Simulation summary

InGaZnO₄ (amorphous, low density, 5.24 g/cm³), O atom (bonded to 2 Ga and 1 Zn; 3.12 Å from the defect) at an O vacancy holding two H (charge +2; as one H on metal and a hydroxyl; the missing O was bonded to 2 In and 1 Ga; nearest metals Ga at 1.8 Å, In at 2.3 Å, In at 2.4 Å, Ga at 3.2 Å and In at 3.4 Å) by HSE06 on r²SCAN geometries (remark: such values missed their lab check; a learned potential made the glass) => C_Q (e²qQ/h) of ¹⁷O -4.90 MHz